Computed values

crystal & space group & system & method & remark & result \\
\hline
Pb$_{3}$Sn$_{2}$S$_{4}$Se (100) & I4mm & d$_{slab}$ = 6.2 Å & optB88-vdW & doubtful: the cells may differ in a second way, such as a distortion that only some of them made, so their differences needn't come from the stated change & ionisation energy 4.36 eV \\
Zr$_{3}$Ge$_{2}$ & P4/mbm & neutral zirconium-site vacancy (6-fold site), 30-atom supercell, Zr-rich conditions & DFT-LDA & doubtful: it includes the strain energy of another functional's geometry & formation energy 3.95 eV \\